Calculated properties

Within DFT-r2SCAN, an O atom (bonded to 3 In and 1 Ga; 2.91 Å from the defect) (the lower in shift of 2 such) at an O vacancy holding one H (charge +1; as H on metal; the missing O was bonded to 4 In; nearest metals In at 2.2 Å, In at 2.4 Å, In at 2.6 Å, In at 2.7 Å and Ga at 2.9 Å) in non-crystalline In-Ga oxide of metal composition In:Ga = 3:1 (remark: not checked against measurements; a learned potential made the glass; without the cell's charged background, about 0.2 eV higher per unit of positive charge; with the core hole its sign may differ) is found to have an initial-state O 1s binding-energy shift (relative to its element's mean in the defect-free film) of 0.28 eV and an initial-state O 1s binding-energy shift (relative to the same atom without the defect) of 0.17 eV.